According to r2SCAN, BeCo4Ni4Si4Th (I4/mcm) has a theoretical density of 8.22 g/cm3, a decomposition energy (negative if stable) of 16 meV/atom, an energy of cohesion of 5.26 eV/atom and a density of states at the Fermi energy of 0.48 per eV per atom.

According to r2SCAN+U, Ca4FeO5 (C2/m) has a theoretical density of 3.77 g/cm3 and a decomposition energy (negative if stable) of 35 meV/atom.